Simulation summary

p(2×2)-O/Ir(111) (0.25 ML, fcc hollow), C atom (bonded to 3 H and O; one of 4 alike) of intact adsorbed Ti(OMe)4, coverage = 0.98/nm2 / RPBE ΔSCF on r2SCAN+rVV10 geometries (remark: not checked against measurements; a bond of the surface opens) / core-level C 1s binding-energy shift (relative to C bonded to 3 H and O in gaseous Ti(OMe)4, after adding the adsorbate-free surface's work function) -1.06 eV
NH2- and NH-covered beta-phase Si3N4(0001) (6.0 and 6.0 per nm², respectively), C atom (in a molecule with no bond to the surface; bonded to 3 H and C; one of 6 alike) of intact adsorbed W(NtBu)2(NMe2)2, coverage = 0.67/nm2 / PBEsol ΔSCF on r2SCAN+rVV10 geometries (remark: not checked against measurements) / core-level C 1s binding-energy shift (relative to C bonded to 3 H and C in gaseous W(NtBu)2(NMe2)2) -0.80 eV
bare In0.5Ga0.5As(110), C atom (bonded to 3 H and N; one of 2 alike) of intact adsorbed SiMe3(NMe2), coverage 0.69 per nm² / HSE06 ΔSCF on r2SCAN+rVV10 geometries (remark: not checked against measurements; the alloy is an ordered stand-in) / C 1s CLS (reference: C bonded to 3 H and 1 N in gaseous TMSDMA) -0.62 eV
amorphous Al2O3 with a surface OH density of 7.2 nm⁻², C atom (bonded to N and 3 C) of intact adsorbed Ta(NtBu)(NEt2)3, coverage = 0.45/nm2 / HSE06 ΔSCF on r2SCAN+rVV10 geometries (remark: not checked against measurements; one small patch, and a learned potential made the glass; the surface is metastable, as it has a lower form; at best metastable, as a reacted form is lower) / core-level C 1s binding-energy shift (relative to C bonded to N and 3 C in gaseous Ta(NtBu)(NEt2)3) -0.50 eV
α-cristobalite SiO2(101) surface with 4.9 single silanol groups per nm², C atom (in C4H11N2, which has no bond to the surface; bonded to 3 H and N; one of 2 alike) of reacted N,N'-dimethylacetamidine (turned into C4H11N2 (with H from the slab, with no bond to the surface)), coverage = 0.61/nm2 / PBEsol ΔSCF on r2SCAN+rVV10 geometries (remark: not checked against measurements; other products may be lower) / core-level C 1s binding-energy shift (relative to C bonded to 3 H and N in gaseous HMe-amd, a mean over 2 such atoms) 0.80 eV
Si(100)-(2×1), with one OH and one H on each dimer, and every OH on the same side of the row, C atom (in a molecule with no bond to the surface; bonded to H and 2 C; one of 5 alike) of intact adsorbed aniline, coverage 0.85 per nm² / PBEsol ΔSCF on r2SCAN+rVV10 geometries (remark: not checked against measurements; the surface is metastable, as it has a lower form) / core-level C 1s binding-energy shift relative to C bonded to H and 2 C in gaseous aniline, a mean over 5 such atoms -0.74 eV
bare GaAs(110), C atom (in C2H6Al; bonded to 3 H and Al; C-Al 1.97 Å) of the adsorbed product of the step AlMe3 → AlMe2* + Me*, coverage 0.74 per nm² / r2SCAN ΔSCF on r2SCAN+rVV10 geometries (remark: not checked against measurements; the product may have lower forms) / C 1s binding energy shift relative to C bonded to 3 H and Al in gas-phase trimethylaluminum -1.09 eV / initial-state C 1s binding-energy shift vs. C bound to 3 H and Al in gas-phase trimethylaluminum 0.98 eV / C 1s CLS final-state contribution (ref. C bonded to 3 H and Al, gaseous TMA) -2.07 eV
4H-SiC [P63mc], interstitial Fe, 4H polytype, charge +2, atom: C with 4 Si at 1.92 to 1.95 Å and 1 Fe at 2.18 Å, 2.2 Å from the defect / HSE06 ΔSCF on r2SCAN geometries (remark: such values missed their lab check) / C 1s XPS chemical shift vs. the equivalent site in the defect-free crystal 1.51 eV / C 1s core-level binding energy shift relative to the average over C sites in the perfect crystal 1.53 eV
clean (100) facet of the cubic polymorph of TaN (distorted structure), C atom (bonded to 3 H and N; C-N 1.45 Å) of intact adsorbed Sn(NMe2)4, coverage = 0.65/nm2 / r2SCAN ΔSCF on r2SCAN+rVV10 geometries (remark: not checked against measurements; the thin slab distorts; the surface is metastable, as it has a lower form; the slab is probably too thin, so it may be 0.4 eV off; at best metastable, as a reacted form is lower; the hole is probably overscreened in this small cell; a charge-transfer final state, so the main line may lie higher) / Fermi-referenced carbon 1s binding energy plus the adsorbate-free surface's work function, minus the 1s binding energy of carbon bonded to 3 H and N in gaseous Sn(NMe2)4 -0.95 eV / final-state (screening) part of the C 1s shift (relative to C bonded to 3 H and N in gaseous Sn(NMe2)4, after adding the adsorbate-free surface's work function) -1.17 eV
bare, unpassivated (110) RuAl, C atom (in C12H13Ru; bonded to H and 2 C, and to Ru of the surface; one of 2 alike) of reacted (benzene)(1,3-cyclohexadiene)ruthenium (split into C12H13Ru (on Al and Ru) and H (on Ru)), coverage = 1.00/nm2 / r2SCAN ΔSCF on r2SCAN+rVV10 geometries (remark: not checked against measurements; other products may be lower) / core-level C 1s binding-energy shift (relative to C bonded to H, 2 C and Ru in gaseous Ru(C6H6)(chd), a mean over 6 such atoms, after adding the adsorbate-free surface's work function) -1.36 eV / initial-state part of the C 1s shift (relative to C bonded to H, 2 C and Ru in gaseous Ru(C6H6)(chd), a mean over 6 such atoms, after adding the adsorbate-free surface's work function) 1.02 eV / final-state (screening) part of the C 1s shift (relative to C bonded to H, 2 C and Ru in gaseous Ru(C6H6)(chd), a mean over 6 such atoms, after adding the adsorbate-free surface's work function) -2.38 eV
clean Ru(0001), C atom (bonded to O and Co, and to 3 Ru of the surface; one of 4 alike) of intact adsorbed dicobalt hexacarbonyl tert-butylacetylene, coverage = 0.63/nm2 / PBEsol ΔSCF on r2SCAN+rVV10 geometries (remark: not checked against measurements; partly dissociated, with a bond stretched by over 18%) / core-level C 1s binding-energy shift (relative to C bonded to O and Co in gaseous CCTBA, a mean over 6 such atoms, after adding the adsorbate-free surface's work function) -2.61 eV
surface-hydroxylated m-HfO2(-111) (2.3 OH_t and 2.3 OH_br per nm²), C atom (bonded to O and Cr, and to O of the surface) of intact adsorbed Cr(CO)6, coverage = 0.76/nm2 / r2SCAN ΔSCF on r2SCAN+rVV10 geometries (remark: not checked against measurements; a bond of the surface opens; less sure, as electrons probably drifted into a level that the hole pulls down) / C 1s BE shift (ref. C bound to O and Cr in Cr(CO)6 gas) -1.22 eV / final-state (screening) part of the C 1s shift relative to C bonded to O and Cr in gaseous Cr(CO)6 -1.45 eV
Ge(100)-(2×1), with one OH and one H on each dimer, and every OH on the same side of the row, C atom (in C8H25HfN4; bonded to 3 H and N; C-N 1.45 Å; one of 4 alike) of reacted Hf(NMe2)4 (turned into C8H26HfN4O (with H2O from the slab, on Ge and O)), coverage 0.78 per nm² / r2SCAN ΔSCF on r2SCAN+rVV10 geometries (remark: not checked against measurements; other products may be lower) / C 1s core-level shift (CLS) vs. C bonded to 3 H and N in gas-phase TDMAH, averaged over 8 such atoms -1.15 eV / initial-state component of the C 1s core-level shift (CLS) with respect to C bonded to 3 H and N in the free Hf(NMe2)4 molecule, averaged over the 8 such atoms 0.02 eV / ΔE_FS for C 1s relative to C bonded to 3 H and N in gaseous Hf(NMe2)4, mean of 8 such atoms -1.17 eV
hydroxylated hexagonal La2O3(0001) with a surface OH concentration of 10.0 × 10¹⁴ cm⁻², C atom (bonded to 2 O and C, and to O of the surface) of intact adsorbed acetic acid, coverage = 0.83/nm2 / r2SCAN ΔSCF on r2SCAN+rVV10 geometries (remark: not checked against measurements; one of several forms of this termination; the surface is metastable, as it has a lower form; at best metastable, as a reacted form is lower; a bond of the surface opens; a little less sure, as it converged slowly) / C 1s core-electron binding energy shift (ΔCEBE) relative to C bound to 2 O and C in an isolated AcOH molecule -2.68 eV / relaxation contribution to the C 1s chemical shift, referenced to carbon bonded to 2 O and one C in the free AcOH molecule -1.94 eV
monoclinic ZrO2, C replacing O neighboring La replacing Zr (C_O–La_Zr), charge +3, on the O site with 3 Zr at 2.05 to 2.16 Å, atom: C with 2 O at 1.31 to 1.32 Å and 2 Zr at 2.47 to 2.62 Å, part of the defect / r2SCAN ΔSCF (remark: such values missed their lab check; less sure, as charge may have moved towards the hole) / C 1s binding energy minus that of interstitial carbon in charge state +4 -3.37 eV / final-state component of the C 1s CLS (vs. C_i with q = +4) -0.52 eV
clean (101)-oriented anatase-type TiO2 surface, C atom (bonded to 3 H and N; one of 4 alike) of intact adsorbed SiMe2(NMe2)2, coverage = 0.86/nm2 / r2SCAN ΔSCF on r2SCAN+rVV10 geometries (remark: not checked against measurements) / ΔE_b(C 1s) vs. C bound to 3 H and one N in gaseous (CH3)2Si[N(CH3)2]2 -0.20 eV / C 1s core-level shift in the initial-state approximation, referenced to C bonded to 3 H and N in gaseous Me2Si(NMe2)2 1.13 eV / final-state term of the C 1s CLS vs C bonded to 3 H and N in SiMe2(NMe2)2(g) -1.33 eV
clean Ag(111), C atom (in CH3; bonded to 3 H, and to Ag of the surface) of the adsorbed product of the step AlMe3 → AlMe2* + Me*, coverage = 0.87/nm2 / RPBE ΔSCF on r2SCAN+rVV10 geometries (remark: not checked against measurements; the product may have lower forms) / C 1s CLS (reference: C bonded to 3 H and Al in TMAl gas, WF of the adsorbate-free surface added) -2.53 eV
bare, unpassivated (111) Cu2O, C atom (in CH3O3S; bonded to 3 H and S) of reacted MeSO3H (split into CH3O3S (on Cu) and H (on O)), coverage = 0.81/nm2 / PBEsol ΔSCF on r2SCAN+rVV10 geometries (remark: not checked against measurements; another termination may be more stable; the surface is metastable, as it has a lower form; includes a rearrangement of the slab; other products may be lower; less sure, as electrons probably drifted into a level that the hole pulls down) / C 1s binding energy shift with respect to C bound to 3 H and one S in gaseous methanesulfonic acid -1.22 eV
bare W(110), C atom (in C8H23N4Zr; bonded to H and N, and to 3 W of the surface) of reacted Zr(NMe2)4 (split into C8H23N4Zr (on W) and H (on W)), coverage 0.88 per nm² / RPBE ΔSCF on r2SCAN+rVV10 geometries (remark: not checked against measurements; other products may be lower) / core-level C 1s binding-energy shift (relative to C bonded to 3 H and N in gaseous Zr(NMe2)4, a mean over 8 such atoms, after adding the adsorbate-free surface's work function) -1.78 eV
clean Rh(111), C atom (bonded to O and Co; one of 2 alike) of intact adsorbed dicobalt hexacarbonyl tert-butylacetylene, coverage = 1.01/nm2 / RPBE ΔSCF on r2SCAN+rVV10 geometries (remark: not checked against measurements; partly dissociated, with a bond stretched by over 18%; at best metastable, as a reacted form is lower) / core-level C 1s binding-energy shift (relative to C bonded to O and Co in gaseous CCTBA, a mean over 6 such atoms, after adding the adsorbate-free surface's work function) -2.48 eV
O-terminated TiN(111) (1 ML of O on the sites of the next N layer, with H on one third of the O atoms), C atom (in C12H35HfN4; bonded to 3 H and N; one of 4 alike) of reacted Hf(NEtMe)4 (turned into C12H35HfN4 (with H3 from the slab, on O)), coverage = 0.62/nm2 / PBEsol ΔSCF on r2SCAN+rVV10 geometries (remark: not checked against measurements; an idealized termination; other products may be lower; the hole is probably overscreened in this small cell) / core-level C 1s binding-energy shift (relative to C bonded to 3 H and N in gaseous Hf(NEtMe)4, a mean over 4 such atoms, after adding the adsorbate-free surface's work function) -0.33 eV
amorphous InGaZnO4 with 6.9 OH per nm², C atom (in C2H7O3Sn; bonded to 3 H and O; one of 2 alike) of the adsorbed product of the step O-Sn(OMe)3* + H2O → O-Sn(OH)(OMe)2* + MeOH (earlier: Sn(OMe)4 monomer binds at O-H and loses OMe as MeOH), coverage 0.86 per nm² / r2SCAN ΔSCF on r2SCAN+rVV10 geometries (remark: not checked against measurements; one small patch, and a learned potential made the glass; the surface is metastable, as it has a lower form; the product may have lower forms) / core-level C 1s binding-energy shift (relative to C bonded to 3 H and O in gaseous Sn(OMe)4) -1.11 eV / initial-state part of the C 1s shift (relative to C bonded to 3 H and O in gaseous Sn(OMe)4) 0.11 eV / final-state (screening) part of the C 1s shift (relative to C bonded to 3 H and O in gaseous Sn(OMe)4) -1.22 eV
clean Ta(110), C atom (in C6H14NSi; bonded to 3 H and C; one of 4 alike) of reacted SiH3(NiPr2) (split into C6H14NSi (on Ta) and 3 × H (on Ta)), coverage = 0.81/nm2 / PBEsol ΔSCF on r2SCAN+rVV10 geometries (remark: not checked against measurements; other products may be lower; the hole is probably overscreened in this small cell; a charge-transfer final state, so the main line may lie higher) / C 1s binding energy shift with respect to C bound to 3 H and another C in gaseous SiH3(NiPr2) (adsorbate-free surface's work function added) -0.79 eV
bare, unpassivated (10-10) GaN, C atom (bonded to 3 H and Ga; one of 3 alike) of intact adsorbed GaMe3, coverage = 1.01/nm2 / HSE06 ΔSCF on r2SCAN+rVV10 geometries (remark: not checked against measurements; at best metastable, as a reacted form is lower) / E_B(C 1s) − E_B(C 1s, C bonded to 3 H and Ga in gas-phase GaMe3) -1.62 eV
bare NiSi(010), in the setting Pnma, whose b is the shortest axis, C atom (bonded to H and 2 C, and to Si of the surface) of intact adsorbed Ru(EtCp)2, coverage 0.44 per nm² / RPBE ΔSCF on r2SCAN+rVV10 geometries (remark: not checked against measurements; the thin slab distorts; the surface is metastable, as it has a lower form; partly dissociated, with a bond stretched by over 18%) / E_B(C 1s) + Φ(adsorbate-free surface) − E_B(C 1s of C bonded to H, 2 C and Ru in gaseous Ru(EtCp)2, heavy neighbors at 1.43, 1.43 and 2.18 Å) -0.95 eV
p(2×1)-O/Mo(110) (0.5 ML, threefold hollow), C atom (in C5H7O2; bonded to 3 H and C; one of 2 alike) of reacted acetylacetone (enol) (split into C5H7O2 (on Mo) and H (on Mo)), coverage = 0.89/nm2 / PBEsol ΔSCF on r2SCAN+rVV10 geometries (remark: not checked against measurements; other products may be lower) / core-level C 1s binding-energy shift (relative to C bonded to 3 H and C in gaseous Hacac, a mean over 2 such atoms, after adding the adsorbate-free surface's work function) -0.72 eV
clean Al(111), C atom (bonded to 3 H and N; one of 6 alike) of intact adsorbed ZrCp(NMe2)3, coverage = 0.91/nm2 / PBEsol ΔSCF on r2SCAN+rVV10 geometries (remark: not checked against measurements; partly dissociated, with a bond stretched by over 18%; the hole is probably overscreened in this small cell) / C 1s XPS chemical shift vs. C bonded to 3 H and N in gas-phase CpZr[N(CH3)2]3 (adsorbate-free surface work function added) -0.98 eV
SiO2 on the polar faces of 4H-SiC, C atom (bonded to 4 Si at 1.91 to 1.94 Å; 3.1 Å from the defect's centre; 0.5 Å into the 4H-SiC from the interface at the C face (000-1) of 4H-SiC) at a C dangling bond (backed by three Si) with N in place of the C (charge 0; 0.9 Å into the 4H-SiC from the interface at the C face (000-1) of 4H-SiC) in a stack / r2SCAN ΔSCF on HSE06 geometries (remark: atoms' shifts narrowly missed their lab check; one small model of the interface) / ΔE_B(C 1s) relative to the same atom in the defect-free system 0.10 eV
clean Cu(111), C atom (bonded to 3 H and Si) of intact adsorbed SiMe(NMe2)3, coverage = 1.14/nm2 / RPBE ΔSCF on r2SCAN+rVV10 geometries (remark: not checked against measurements; the hole is probably overscreened in this small cell) / core-level C 1s binding-energy shift (relative to C bonded to 3 H and Si in gaseous SiMe(NMe2)3, after adding the adsorbate-free surface's work function) -0.14 eV
clean Co(0001), C atom (bonded to H, C and S, and to Co of the surface; one of 2 alike) of intact adsorbed thiophene, coverage = 1.19/nm2 / PBEsol ΔSCF on r2SCAN+rVV10 geometries (remark: not checked against measurements; at best metastable, as a reacted form is lower) / core-level C 1s binding-energy shift (relative to C bonded to H, C and S in gaseous thiophene, after adding the adsorbate-free surface's work function) -1.09 eV
fluorinated wurtzite ZnO(10-10), with 11.9 F per nm², C atom (bonded to 2 O and C) of intact adsorbed acetic acid, coverage 0.75 per nm² / HSE06 ΔSCF on r2SCAN+rVV10 geometries (remark: not checked against measurements; the surface is metastable, as it has a lower form; less sure, as electrons probably drifted into a level that the hole pulls down) / C 1s core-electron binding energy shift (ΔCEBE) relative to C bound to 2 O and C in an isolated AcOH molecule 0.46 eV
bare, unpassivated (110) InP, C atom (bonded to 3 H and N; one of 6 alike) of intact adsorbed HfCp(NMe2)3, coverage = 0.68/nm2 / PBEsol ΔSCF on r2SCAN+rVV10 geometries (remark: not checked against measurements) / C 1s binding energy shift vs. C bound to 3 H and N in HfCp(NMe2)3 vapor 0.38 eV